{"compound": "hafnium oxide (HfO2)", "space_group": "#29", "system": "Mn(i) defect", "method": "r²SCAN with HSE06 band edges", "remark": "a lower state may be missing; less sure for a partly filled d or f shell; a charge may not be stable; the host's gap may be too narrow", "transition level above valence band (-2/-3) [eV]": 5.52, "transition level below conduction band (-2/-3) [eV]": 0.56}
{"compound": "4H-silicon carbide", "space_group": "#186", "system": "Mg(Si)-F(i), at a cubic (k) Si lattice site, total spin moment 2 μB in the +1 charge state and 1 μB in the 0 charge state", "method": "HSE06", "remark": "the spin is unsure", "transition level above valence band (+1/0) [eV]": 0.48, "transition level below conduction band (+1/0) [eV]": 2.66}